[TM] CO2 (Fm-3m) (remark: doubtful: it includes the strain energy of another functional's geometry): formation energy from the elements = 2.19 eV/atom